{"compound": "baddeleyite-type hafnium oxide", "system": "copper–lutetium defect pair (Cu_i–Lu_Hf), charge state -1, total spin 1/2, approximate point group C1", "method": "DD-PBE0 on HSE06 geometries", "remark": "this charge is never the stable one", "net spin on all the Cu atoms [electrons]": 0.26, "net spin on all the Hf atoms [electrons]": 0.37, "net spin on all the Lu atoms [electrons]": 0.00, "net spin on all the O atoms [electrons]": 0.36}